First-principles data

Crystal, Symmetry, Functional, Remark, Maximum zone-center phonon frequency (no LO-TO splitting) [cm^-1]
hcp In, -, DFT-r2SCAN, without LO-TO splitting, 104
cubic MoC, Fm-3m, DFT-PBE, without LO-TO splitting, 376
AlYO3, "I4/mcm, #140", DFT-PBEsol, without LO-TO splitting, 790
InB4AlN6, "P3m1, #156", PET-OMat-S (machine-learned potential), without LO-TO splitting, 1198